| Formula | Space group | System | Functional | Result | experiment |
|---|---|---|---|---|---|
| neodymium copper iron phosphide Nd2Cu9Fe3P7 | P-6 | - | DFT (PBE) | lattice constant a 9.456 Å; lattice constant c 3.863 Å | - |
| bismuth orthovanadate (BiVO4) | P4/nbm | (001) in-plane biaxial strain of +1% | DFT (PBEsol) | lattice constant a 5.642 Å; lattice constant c 4.749 Å; density 7.117 g/cm³; mean distance to the nearest neighbour 1.852 Å; shortest distance from O to its first shell of neighbours 1.731 Å; longest distance from O to its first shell of neighbours 1.731 Å | unstrained BiVO4 (pucherite, Pbcn): density = 6.69 g/cm³ |